DFT results

Within LDA, AlIr(11-20) in R-3m, rhombohedral (4.2 Å thick film) is found to have a γ_surf of 2.56 J m⁻².
PdPtGe₂(100) in Pmn2₁, orthorhombic (3.6 Å thick film) was studied in PBEsol, where its γ_surf equals 1.05 J m⁻².
Within PBE, orthorhombic magnesium silicon nitride(010) in Pna2₁, orthorhombic (13.0 Å thick film) is found to have a γ_surf of 1.93 J m⁻².
InAlPAs(11-20) in R3m, rhombohedral (8.2 Å thick film) was studied in PBE, where its γ_surf equals 0.53 J m⁻².
Within PET-OMAD-S (machine-learned potential), LiCuBr₂(100) in Pmn2₁, orthorhombic (6.0 Å thick film) is found to have a γ_surf of 0.11 J m⁻².
Within LDA, the (001) surface of Zr2TaC2N in I4/mmm (13.7 Å film) (remark: doubtful: it includes the strain energy of another functional's geometry) is found to have a γ_surf of 2.09 J m⁻².
MoTi(110) in Pm-3m, cubic (4.4 Å thick film) was studied in PET-OMat-S (machine-learned potential), where its γ_surf equals 1.97 J m⁻².
NiAg₂Cu₂Al₅(010) in Cm, monoclinic (6.1 Å thick film) was studied in r²SCAN (remark: doubtful: it includes the strain energy of another functional's geometry), where its γ_surf equals 1.37 J m⁻².